Task: estimate the r²SCAN result for a-SiO2 (1 OH : 6 Si) with a single Zn interstitial (q = +2, midgap Fermi level, mean over the most stable site in each supercell) (remark: not checked against measurements; the glass is a bond-switching model).
Answer: incorporation energy with respect to bulk Zn 2.02 eV and solution energy relative to a free zinc atom 0.55 eV